Computed values

compound; case; theory; remark; net spin on all the La atoms [electrons]; net spin on all the O atoms [electrons]
A-lanthanum(III) oxide; La vacancy, q = 0, S = 1/2, approximately C1 symmetry; r2SCAN on HSE06 geometries; "a lower, rearranged state exists; the state is in doubt"; 0.00; 1.00